BiAl(AsO3)(BO3) (P1, no. 1) was studied in r2SCAN meta-GGA, where its electronic permittivity by r2SCAN equals 3.31.

Within r2SCAN meta-GGA, Y7Bi3O10Cl10 (Pm, no. 6) is found to have an electronic permittivity by r2SCAN of 4.21.